Simulation summary

According to r2SCAN+rVV10, wurtzite GaN with In on 8.33% of the cation sites ((0001) film at -2% biaxial strain, one quasi-random Ga44In4N48 cell, lowest unconstrained path found for polarization reversal in 48 formula units) (remark: not checked against measurements) has a switching barrier of 129.8 meV per formula unit.
According to r2SCAN, a Ga atom (bonded to 5 O; 3.92 Å from the defect) at an O vacancy (charge +2; the missing O was bonded to 2 In and 1 Ga; nearest metals In at 2.3 Å, Ga at 2.3 Å, In at 2.4 Å, Ga at 3.2 Å and In at 3.4 Å) in amorphous indium gallium oxide with an atomic In:Ga ratio of 3:1 (remark: such values missed their lab check; a learned potential made the glass; includes a lasting rearrangement of the glass; the sign means little, as η is near 1) has a quadrupole coupling C_Q of ⁷¹Ga of 10.2 MHz and a field-gradient asymmetry η of 0.90.
According to LAK on r2SCAN geometries, an O atom (bonded to 2 In and 2 Ga; 2.86 Å from the defect) (the lower in coupling of 2 such) at an O vacancy with one H 3.5 Å away (charge -1; as H on metal; the missing O was bonded to 3 In and 1 Zn; the metals nearest to the vacant site are Zn at 1.5 Å, Zn at 1.7 Å, Zn at 1.8 Å, Zn at 2.4 Å and Zn at 3.2 Å) in InGaZnO$_4$ with an amorphous structure (remark: such values missed their lab check; a learned potential made the glass; metals trap two of the electrons, and in HSE06 such forms are almost never as stable as charge +1; includes a lasting rearrangement of the glass) has a quadrupole coupling C_Q of ¹⁷O of -2.94 MHz.
According to r2SCAN, fluorine on the oxygen site next to hafnium on the germanium site in alpha-quartz germanium dioxide [P3$_1$21] (charge +1, atom: F with 1 Ge at 1.73 Å, part of the defect) has a Bader charge of F (ground state) of -0.71 e.
According to RPBE//rev-vdW-DF2, the surface reaction RhCl(CO)$_2$(ads) + B(ads) → Rh(CO)$_2$(ads) + BCl(ads) on Rh(211) bearing 10.3 preadsorbed B per nm² (periodic surface cell of 1.07 square nanometres) (remark: the surface itself rearranges; the clean surface was searched harder than the layer) has an energy of the transition state less that on the clean surface, both relative to the gas of 0.76 eV.
According to r2SCAN ΔSCF on r2SCAN+rVV10 geometries, a Mo atom (in C12H30MoN4; bonded to 4 N, and to W of the surface) of reacted Mo(NtBu)2(NMe2)2 (split into C10H24MoN3 (on W) and C2H6N (on W)) on clean W(110) surface (adsorption density 0.67 nm⁻²) (remark: not checked against measurements; other products may be lower; less sure for a transition metal in a compound) has a core-level Mo 3d5/2 binding-energy shift (relative to Mo bonded to 4 N in gaseous Mo(NtBu)2(NMe2)2, after adding the adsorbate-free surface's work function) of -1.82 eV, an initial-state part of the Mo 3d5/2 shift (relative to Mo bonded to 4 N in gaseous Mo(NtBu)2(NMe2)2, after adding the adsorbate-free surface's work function) of 0.90 eV and a final-state (screening) part of the Mo 3d5/2 shift (relative to Mo bonded to 4 N in gaseous Mo(NtBu)2(NMe2)2, after adding the adsorbate-free surface's work function) of -2.72 eV.
According to RPBE//rev-vdW-DF2, the reaction Al(Me-amd)Cl2* → AlCl2* + Me-amd* on Al-terminated NiAl(100) (Me-amd: N,N'-dimethylacetamidinate) has an activation barrier from the adsorbed reactant of 0.45 eV and an energy of the transition state relative to the gas-phase reactant of -1.06 eV.
According to r2SCAN, heavily sulfur-doped 3C-SiC (F-43m, doping concentration 1.5×10²¹ cm⁻³, 3.12% C-site substitution) (neutral dopants arranged periodically, fixed undoped r2SCAN cell, without spin-orbit interaction) (remark: the same calculation in HSE06 missed its lab check) has a calculated change in the band gap (undoped host with as many electrons in jellium) of -0.027 eV, an optical effective mass (undoped host with as many electrons in jellium) of 0.411 m_e and a unscreened plasma energy (undoped host with as many electrons in jellium) of 3.18 eV.
According to r2SCAN-D4//ωB97X-D3(BJ), the reactant complex of the gas-phase protolysis Pt(CH3)(cod)(OH) + H2O → Pt(cod)(OH)2 + CH4 (singlet; cod: 1,5-cyclooctadiene) (remark: not checked against measurements) has an enthalpy at 298 K relative to the separated reactants of -37.7 kJ/mol.
According to HSE06 at r2SCAN's lattice, aluminum on the lanthanum site next to a lanthanum vacancy in A-lanthanum oxide (charge state -3, C1 symmetry, close to Cs) has a mean distance from Al to 4 O neighbours (for the defect's Al) of 1.801 Å.
According to PBEsol, a single Ag adatom on Pt(111) under 1.5% of biaxial tension (remark: the same calculation in r2SCAN+rVV10 missed its lab check on metal adatoms) has an adsorption energy from the free atom (negative if bound) of -2.957 eV.
At the LC-ωPBE level, a Si dangling bond (backed by three Si, a centre of the Pb family) near the interface of HfO$_2$/SiO$_2$/Si(110) (0.6 Å into the Si from interface 4, the lower (110) face of Si against SiO2, total charge 0, reaction: Si• + H2 → Si-H + H) (remark: one path at one site in one model; the released atom ends up bonded, not free; the same calculation in HSE06 missed its lab check) shows a forward barrier of 1.28 eV, a reverse barrier of 1.40 eV and a reaction energy (final less initial state) of -0.12 eV.